{"compound": "Mg2TiVIr2Zn2", "space_group": "#115", "method": "rev-vdW-DF2", "calculated band gap [eV]": 0.00}
{"compound": "VTe", "space_group": "#63", "method": "HSE", "calculated band gap [eV]": 0.38}
{"compound": "ScSbS", "space_group": "#129", "method": "GGA-PBEsol", "calculated band gap [eV]": 0.00}
{"compound": "Sc3VFe4", "space_group": "#166", "method": "PBEsol+DMFT", "calculated band gap [eV]": 0.00}
{"compound": "Ir8Si", "space_group": "#139", "method": "HSE", "calculated band gap [eV]": 0.00}
{"compound": "Y6IrO12", "space_group": "R-3", "method": "HSE", "calculated band gap [eV]": 2.00}
{"compound": "VFeCoGa", "space_group": "#216", "method": "r²SCAN", "remark": "doubtful", "calculated band gap [eV]": 0.00}
{"compound": "NaYCo4O8", "space_group": "#216", "system": "(001) in-plane biaxial strain of -1%", "method": "DFT-LDA", "calculated band gap [eV]": 0.76}
{"compound": "Co3PtCu2", "space_group": "#38", "method": "HSE", "calculated band gap [eV]": 0.00}
{"compound": "Si7C", "space_group": "#6", "system": "P = 7.5 GPa", "method": "v2-sregTM", "calculated band gap [eV]": 0.00}
{"compound": "Mg2SnBeSe4", "space_group": "#12", "method": "GGA-PBEsol", "calculated band gap [eV]": 0.16}
{"compound": "GeBr2", "space_group": "P63mc", "method": "DSH", "calculated band gap [eV]": 3.34}